[DD-PBE0 on HSE06 geometries] beta-silicon nitride, Os-on-Si substitution, charge -1, spin 1/2, about Cs symmetry, nucleus: Os with 5 N at 1.89 to 2.46 Å, part of the defect and with the most spin (remark: transition-metal guests' couplings missed their lab check; much of the isotropic part may be the PAW potential's error; the PAW potential made test molecules' isotropic parts too large; the orbital term is left out, and may be large; the isotropic part lacks core polarization): ¹⁸⁹Os isotropic hyperfine coupling constant = -171 MHz
[HSE06] GaAs (gallium arsenide), Os-on-Ga substitution, charge 0, spin 1/2, about C3v symmetry, nucleus: Os with 4 As at 2.38 to 2.40 Å, part of the defect and with the most spin (remark: transition-metal guests' couplings missed their lab check; sensitive to the k-mesh; much of the isotropic part may be the PAW potential's error; the PAW potential made test molecules' isotropic parts too large; the orbital term is left out, and may be large; the isotropic part lacks core polarization; in a test radical the isotropic part was over 25% off the all-electron value): ¹⁸⁹Os isotropic hyperfine coupling constant = -95.7 MHz
[PBEsol on HSE06 geometries] AlN (aluminum nitride), Os-on-Al substitution, charge -2, spin 3/2, about C3v symmetry, nucleus: Os with 4 N at 2.10 to 2.21 Å, part of the defect and with the most spin (remark: transition-metal guests' couplings missed their lab check; much of the isotropic part may be the PAW potential's error; the PAW potential made test molecules' isotropic parts too large; the orbital term is left out, and may be large; the isotropic part lacks core polarization): ¹⁸⁹Os isotropic hyperfine coupling constant = 48.6 MHz